First-principles data

Compound; Case; Theory; Remark; Solution energy per dysprosium atom from bixbyite Dy2O3, releasing monoclinic HfO2 [eV per Dy]; abs. change in face-to-face E_vac offset (doped vs. undoped) [eV]
a free-standing (-111) film of 6 cation layers cut from monoclinic (P21/c) Hf0.5Zr0.5O2; Hf and Zr in alternate planes, bare, doped with 2 Dy for Hf and 1 O vacancy per 44 Å² cell, dopants in the middle layers; LDA on r2SCAN+rVV10 geometries; not checked against measurements; 0.659; 0.12